First-principles data

| Crystal | Case | Functional | Remark | Result |
|---|---|---|---|---|
| ZnTe (F-43m) with As on 1.56% of the Te sites (2.8×10²⁰ cm⁻³) | periodic array of neutral dopants, at the undoped r2SCAN+rVV10 lattice, no spin-orbit coupling | LAK on r2SCAN geometries | not checked against measurements | ε_v − ε_F 0.098 eV; Fermi level position below the conduction band minimum 2.192 eV |
| bare (-111) surface of monoclinic ZrO2 | O atom (bonded to 2 H, and to Zr of the surface; donating an H bond to O) of intact adsorbed H2O, surface coverage 0.75 nm⁻² | r2SCAN ΔSCF on r2SCAN+rVV10 geometries | its lab check passed, but had no case like this; at best metastable, as a reacted form is lower | E_B(O 1s) (adsorbate-free surface E_vac = 0, calibrated to one experimental line) 538.20 eV; O 1s CLS relative to the substrate component 3.05 eV; initial-state O 1s chemical shift referenced to the substrate signal 1.21 eV; relaxation contribution to the O 1s chemical shift with respect to the substrate peak 1.84 eV |